pristine TiN(100), reaction Ru(EtCp)2 → C14H17Ru* + H* (by C-H scission, on the surface's metal atoms; Ru(EtCp)2 = bis(ethylcyclopentadienyl)ruthenium) at a full inhibitor layer of benzaldehyde (bound by benzaldehyde → benzaldehyde*; 2.2 per nm²), 1.78 nm² surface unit cell, gas-phase pressure of 10 Pa / transition-state theory on optB88-vdW//r²SCAN+rVV10 (remark: not checked against measurements; from a constrained structure, not a true saddle; other bonds change too; with estimated vibrations) / log kb (base 10, backward reaction, s⁻¹) at 250 °C: 11.1
W(110) with a (2×1) overlayer of 0.5 ML O in threefold hollow sites, reaction [C4H9S]* + MoCl5 → Cl* + [C4H9S]MoCl4* at a full inhibitor layer of butanethiol (bound by BuSH → C4H9S* + ½ H2; 5.3 per nm²), less one molecule per cell,, 1.70 nm² surface unit cell, gas-phase pressure of 10 Pa / transition-state theory on optB88-vdW//r²SCAN+rVV10 (remark: not checked against measurements; each molecule is taken to wait as the bound ion; from a constrained structure, not a true saddle; the reference layer relaxed to a lower form; the top may be a constrained point on the way into the layer; with estimated vibrations) / log kb (base 10, backward reaction, s⁻¹) at 400 °C: 10.9
bare Cu(111) surface, reaction [C5H7O2]* + HfCp(OMe)3 → OMe* + [C5H7O2]Hf(C5H5)(OMe)2* (HfCp(OMe)3 = (cyclopentadienyl)trimethoxohafnium) at a full inhibitor layer of acetylacetone (enol) (bound by Hacac → C5H7O2* + ½ H2; 2.7 per nm²), 1.48 nm² surface unit cell, gas-phase pressure of 10 Pa / transition-state theory on optB88-vdW//r²SCAN+rVV10 (remark: not checked against measurements; a higher saddle may lie on the way; a product has no bond to the surface, and might desorb; an unconfirmed saddle; with estimated vibrations) / log kb (base 10, backward reaction, s⁻¹) at 250 °C: 1.0
bare Ru(0001) surface, reaction HfCp(NMe2)3 → C11H22HfN3* + H* (by C-H scission; HfCp(NMe2)3 = (cyclopentadienyl)tris(dimethylamido)hafnium) at a full inhibitor layer of butyl(dimethylamino)dimethylsilane (bound by SiMe2(nBu)(NMe2) → SiC8H20N* + ½ H2; 1.9 per nm²), 1.57 nm² surface unit cell, gas-phase pressure of 10 Pa / transition-state theory on optB88-vdW//r²SCAN+rVV10 (remark: not checked against measurements; a product has no bond to the surface, and might desorb; the inhibitors move aside, over an unknown barrier; with estimated vibrations) / log kb (base 10, backward reaction, s⁻¹) at 250 °C: 7.2
amorphous HfO2 with 6.7 OH per nm², reaction Hf(NMe2)4 → HfC8H24N4(H)* (in which the surface's O-H bond parts, with what it took from the surface in brackets; Hf(NMe2)4 = tetrakis(dimethylamido)hafnium) at a full inhibitor layer of isopropanol (bound by iPrOH + OH* → C3H7O* + H2O; 5.0 per nm²), 1.19 nm² cell, gas at 10 Pa / transition-state theory on optB88-vdW//r²SCAN+rVV10 (remark: not checked against measurements; a product has no bond to the surface, and might desorb; one patch of a glass that a learned potential made; with estimated vibrations) / log kb (base 10, backward reaction, s⁻¹) at 250 °C: 7.9